Calculated properties

Zr2RuSi2 (zirconium ruthenium silicide) in Immm | r2SCAN | lattice constant a 3.834 Å | b lattice parameter 5.283 Å | unit-cell edge length c 8.255 Å | density ρ 6.747 g cm⁻³ | average nearest-neighbor distance 2.562 Å | shortest Si–X distance (X in the first shell) 2.394 Å
Ba2Y2O5 (barium yttrium oxide) in C2/m, under uniaxial strain of -1.5% in the [100] direction | r2SCAN | wavenumber of the lowest-lying optical phonon at the Brillouin zone centre (negative if imaginary) 87.52 cm⁻¹ | relative permittivity εr (electronic contribution, averaged over directions) 3.923 | mean long-wavelength refractive index 1.981
BaAu2Si2 (barium gold silicide) in I4/mmm | PET-MAD-S 1.6 (machine-learned potential) | wavenumber of the lowest-lying optical phonon at the Brillouin zone centre (negative if imaginary) 45.19 cm⁻¹
intermetallic Mg2RuGa3 in R-3m | HSE12 | mean density of states in a window of roughly ±0.2 eV centred on EF 0.255 states/eV per atom
δ-Ni2Al3, under uniaxial strain of -2% in the [11-20] direction | PBEsol | mean density of states in a window of roughly ±0.2 eV centred on EF 0.259 states/eV per atom | total energy per atom referenced to zero strain 3.737 meV atom⁻¹ | σ_uniaxial (tensile > 0) -4.436 GPa
PtNiGe2Si2 in R-3m | r2SCAN | atomic volume 15.7 Å^3/atom
InGa3Al2As6 (indium gallium aluminum arsenide) in Pmm2 | r2SCAN | formation energy from the elements -0.49 eV/atom
Ti2GeAsTe2 in P-4m2 | HSE06+D3(BJ) | mean density of states in a window of roughly ±0.2 eV centred on EF 0.286 states/eV per atom | shear modulus (VRH average) 46.19 GPa | VRH-averaged elastic modulus E 111.8 GPa | elastic modulus C11 195.4 GPa | elastic modulus C12 70.33 GPa | elastic modulus C13 50.29 GPa
La2CuBiS5 (lanthanum copper bismuth sulfide) in Ima2 | HSE06 | formation energy from the elements -1.49 eV/atom
intermetallic LaAuGa2 in R-3m, under biaxial strain of -1.5% in the (0001) plane | PBEsol | wavenumber of the lowest-lying optical phonon at the Brillouin zone centre (negative if imaginary) 76.07 cm⁻¹
intermetallic Sc3CoNi2 in P4/mmm | HSE06 | mean density of states in a window of roughly ±0.4 eV centred on EF 0.394 states/eV per atom | degree of spin polarisation around EF 35.40 % | highest spin magnetic moment among all atomic sites 1.569 μB
PrOF in P4/nmm | HISS | highest spin magnetic moment among all atomic sites 1.892 μB
BiCrO3 (bismuth chromium oxide) in R3c | PBEsol | formation energy from the elements -1.61 eV/atom
Cd5ZnSe4Te2 in P3m1 | LDA | computed energy gap 0.00 eV
intermetallic TaW2Ti in Imm2 | optPBE-vdW | formation energy from the elements -0.07 eV/atom
NaMg2AlS4 (sodium magnesium aluminum sulfide) in I-42m, +2.4% biaxial (100) strain at constant perpendicular cell length | PBEsol | computed Eg (direct) 3.089 eV
Y2Sc2Si2N in I4/mmm, on the lattice of Y2Sc2Ge2N | PBEsol | phonon resistivity ρph perpendicular to c at T = 300 K 75.48 μΩ-cm | 300 K lattice-scattering resistivity along c 92.70 μΩ-cm | electron-phonon mass enhancement parameter λ 0.420 | mean free path of electrons at 300 K 2.743 nm
Mg4ZnO5 (magnesium zinc oxide) in R-3m, under biaxial strain of +0.8% in the (0001) plane | HSE06+BSE | binding energy E_bind of the lowest momentum-direct exciton 0.639 eV | BSE refractive index at 589 nm 1.869
Ga3AlN4 (gallium aluminum nitride) in P-43m | PBEsol | atomic volume 11.1 Å^3/atom
pyrite-type CdO2 | PBEsol | wavenumber of the lowest-lying optical phonon at the Brillouin zone centre (negative if imaginary) 79.95 cm⁻¹ | directionally averaged lattice thermal conductivity κL at 300 K 8.674 W/m·K | directionally averaged lattice thermal conductivity at 300 K without isotope scattering 8.822 W/m·K
FrTl2NbS4 in I-42m | rev-vdW-DF2 (remark: doubtful: it includes the strain energy of another functional's geometry) | formation energy from the elements -0.93 eV/atom
SiGeN2O in P21 | MS1 | atomic volume 12.8 Å^3/atom
LaIr2Ga2 in I4/mmm | HSE06 | mean density of states in a window of roughly ±0.2 eV centred on EF 0.365 states/eV per atom | shear modulus (VRH average) 65.92 GPa | VRH-averaged elastic modulus E 168.4 GPa | elastic modulus C11 226.7 GPa | elastic modulus C12 92.54 GPa | elastic modulus C13 79.26 GPa
intermetallic HfTiMoCo in P4mm, keeping the HfTiMoPt lattice | optB88-vdW | mean density of states in a window of roughly ±0.2 eV centred on EF 1.023 states/eV per atom | average vF 3.048 10⁵ m/s | degree of spin polarisation around EF -8.45 % | highest spin magnetic moment among all atomic sites 0.552 μB
intermetallic Ta3Co in P4/mmm | PBEsol | elastic modulus C13 172.8 GPa | elastic modulus C33 295.6 GPa | elastic modulus C44 66.90 GPa | νH 0.378 | polycrystalline longitudinal elastic wave velocity vl 4.366 km s⁻¹ | aggregate shear-wave velocity VS 1.936 km s⁻¹
Pb2Sn2Se2TeS in Cm | HSE06 | atomic volume 29.2 Å^3/atom
PbHfO3 in R-3 | PBEsol (remark: doubtful) | unit-cell edge length c 18.78 Å
AlB3P3As in Pm | r2SCAN | lattice constant a 5.680 Å | b lattice parameter 3.383 Å | unit-cell edge length c 5.962 Å | density ρ 3.294 g cm⁻³ | average nearest-neighbor distance 2.038 Å | β (conventional cell) 90.30 deg
HfZr3C4 (hafnium zirconium carbide) in I4/mmm | r2SCAN (remark: without LO-TO splitting) | ω_max(Γ) 608 cm⁻¹
W3Te4 in P63/m, -1.5% uniaxial strain along [1-100] | PET-OMat-S (machine-learned potential) | wavenumber of the lowest-lying optical phonon at the Brillouin zone centre (negative if imaginary) 49.20 cm⁻¹
LiAgTe (lithium silver telluride) in P-6m2 | PET-OMAD-S (machine-learned potential) (remark: without LO-TO splitting) | ω_max(Γ) 174 cm⁻¹
TaNbSb2 (tantalum niobium antimonide) in Pmm2 | HSE06 | mean density of states in a window of roughly ±0.2 eV centred on EF 0.167 states/eV per atom